According to CCSD(T) with measured sublimation enthalpies and rev-vdW-DF2's formation energy of the solid, the reaction WOCl4(g) + 4 SiH3CH3(g) → WSi2(s) + 2 SiCl2(g) + CO(g) + 15/2 H2(g) + 3 CH3(g) has an enthalpy of reaction at 298 K of 7.20 eV. At the rev-vdW-DF2 level, the reaction Ru(C6H6)(chd)* → Ru(C6H6)* + chd* on Ru(10-15) precovered with 5.9 NH per nm² (1.69 nm² cell, chd: 1,3-cyclohexadiene) (remark: this method missed its lab check on clean surfaces' barriers; the barrier may be far too high, as the path may not begin at the reactant's lowest pose; the layer rearranges into a higher form than its reference, and a lower one may exist; the search may have missed a lower arrangement of the layer; DFT didn't follow the whole path) shows a transition-state energy referenced to the vapor-phase reactant of -1.10 eV. At the r²SCAN level, an antimony–gallium divacancy (V_Sb–V_Ga) in zincblende GaSb (charge state -2) shows an average Bader charge of 3 Ga atoms 5.3 Å from the defect center of 0.29 e. At the r²SCAN level, a Ga atom (bonded to 4 O; 3.14 Å from the defect) at an O vacancy holding one H (charge -1; as H on metal; the missing O was bonded to 1 In and 3 Ga; nearest metals Ga at 1.8 Å, Ga at 2.0 Å, In at 2.5 Å, Ga at 2.5 Å and Ga at 3.1 Å) in amorphous indium gallium zinc oxide with an atomic ratio of In:Ga:Zn = 1:4:1 (remark: not checked against measurements; a learned potential made the glass; metals trap two of the electrons, and in HSE06 such forms are almost never as stable as charge +1; without the cell's charged background, about 0.2 eV higher per unit of positive charge; with the core hole its sign may differ) shows an initial-state chemical shift of the Ga 1s binding energy from its mean in the defect-free film of 0.32 eV and a change in the atom's initial-state Ga 1s binding energy on introducing the defect of 0.08 eV. At the HSE06 on r²SCAN geometries level, the F-43m phase of BP with Te-for-P substitution at 3.12% of the P positions (doping level 1.3×10²¹ cm⁻³) (periodically repeated neutral dopants, lattice constants fixed at the undoped r2SCAN values, no SOC) (remark: this method missed its lab check) shows a calculated host band gap change from the same number of free electrons alone (jellium countercharge, no dopant atoms) of -0.033 eV, an optical mass of the pristine host at the same free-electron density with compensating jellium of 0.407 m₀ and an unscreened ωp of the jellium-compensated pristine host at equal electron concentration of 2.13 eV. At the HSE06 (relaxed in HSE06) level, V_O in a-In-La-O (In:La = 5:1) (remark: a learned potential made the glass; probably too shallow; leaves out levels buried in the valence band; some of its traps are shallow in r2SCAN, and may ionise in a larger cell) shows a SD over sites of the filled KS defect level, q = 0 of 0.37 eV. According to HSE06 on r²SCAN geometries, a Ga atom (neighbours O at 1.77, 1.87, 1.88 and 2.06 Å; nearest metal Ga at 2.95 Å; 2.31 Å from the defect) at an O vacancy (charge +2; the missing O was bonded to 1 In and 2 Ga; nearest metals Ga at 2.1 Å, Ga at 2.3 Å, In at 2.4 Å, Ga at 3.1 Å and Ga at 3.2 Å) in non-crystalline In-Ga oxide of metal composition In:Ga = 1:5 (remark: such values missed their lab check; a learned potential made the glass; includes a lasting rearrangement of the glass) has a ⁷¹Ga quadrupole coupling constant (C_Q) of -22.2 MHz and an asymmetry parameter η of the electric field gradient tensor of 0.81. According to r²SCAN with HSE06 band edges, Mn in an interstitial position in luzonite-type AlGa3As4 (alloy with an ordered atomic arrangement) (remark: a lower state may be missing) has a zero-phonon line (ZPL) for hole capture at q = +1 of 1.05 eV, a relaxation energy for hole capture in charge state +1 of 0.51 eV and an emission FWHM at room temperature for hole capture in charge state +1 of 0.39 eV.